Computed values

hexagonal Au3 Eu2 In4 (space group P-62m, No. 189)
functional: r2SCAN
largest magnetic moment from the spin density integrated over an atomic sphere: 6.89 Bohr magnetons

monoclinic Ba2 Se2 Sn1 Te2 (space group P2_1/m, No. 11)
functional: r2SCAN+rVV10
VB1–VB2 splitting: 0.44 eV

monoclinic Ca2 O8 W3 (space group Cm, No. 8)
functional: HSE06
computed minimum vertical gap between the valence and conduction bands: 2.29 eV
computed Eg^SOC: 1.96 eV

hexagonal Cu3 Ni3 Pt1 (space group P6_3/m, No. 176)
functional: r2SCAN
on-site magnetic moment m_Ni: 0.68 Bohr magnetons
on-site magnetic moment m_Pt: 0.30 Bohr magnetons